H-terminated Si(001)-(2×1) except at the reaction site, reaction GeH3SiH3(g) → GeH3* + SiH3* (dissociative adsorption) at neighbouring atoms of two dimers in one row (bare Si and bare Si), 2.36 nm² cell by rev-vdW-DF2//r2SCAN+rVV10 (remark: not checked against measurements) -> adsorption energy before reaction (negative if bound) -0.62 eV, ΔE_rxn from the separated reactants to the product, at the most favourable site found -2.75 eV
(101) face of α-cristobalite (SiO2) bearing 4.9 single silanols (≡Si–OH) per square nanometre, reaction Al-O-H* + SiMe3(NMe2) → Al-O-SiMe3* + HNMe2 (next cycle's ligand exchange; following O-H* + AlMe3 → O-AlMe2* + CH4 and then O-AlMe2* + H2O → O-AlMe(OH)* + CH4 and then O-AlMe(OH)* + H2O → O-Al(OH)2* + CH4; the grafted Al is bonded to one O and one OH of the surface), 1.63 nm² cell by RPBE//r2SCAN+rVV10 (remark: not checked against measurements; includes a rearrangement of the surface; the starting surface has a lower form) -> reactant adsorption energy (negative if bound) -0.15 eV
H-terminated Ge(110) (one H per surface Ge atom), etch step (*Ge)(*GeH)2GeCl + HCl(g) → (*GeH)2GeCl2 + *GeH (HCl breaking the Ge-Ge back bond), 1.36 nm² cell by HSE06-D3(BJ)//r2SCAN+rVV10 (remark: not checked against measurements) -> reactant adsorption energy (negative if bound) -0.23 eV, relative energy of the product (separated reactants = 0) -0.02 eV
β-Si3N4(0001) with 6.0 F and 6.0 NH per nm², ligand transfer F* + HBr → Br* + HF, which hands Br to a top Si atom (originally bonded to 3 N and 1 F), 1.50 nm² cell by ωB97M-V//r2SCAN+rVV10 with a CCSD(T) cluster correction (remark: not checked against measurements) -> adsorption energy before reaction (negative if bound) -0.27 eV, ΔE_rxn (separated reactants → separated products) 0.70 eV, reaction energy before product desorption, relative to the separated reactants 0.51 eV, energy to desorb the gaseous product 0.19 eV
hydroxylated α-Al2O3(0001), with 15.3 bridging OH per nm², reaction W(CO)6 → W(CO)5* + CO (neutral ligand's displacement), 1.37 nm² cell by r2SCAN+rVV10 (remark: not checked against measurements) -> adsorption energy before reaction (negative if bound) -0.45 eV, ΔE_rxn from the separated reactants to the separated products 0.59 eV, reaction energy from separated reactants to separated products, best site found 0.35 eV, reaction energy ΔE, separated reactants → adsorbed products (before desorption) 0.39 eV, desorption energy of the volatile product 0.20 eV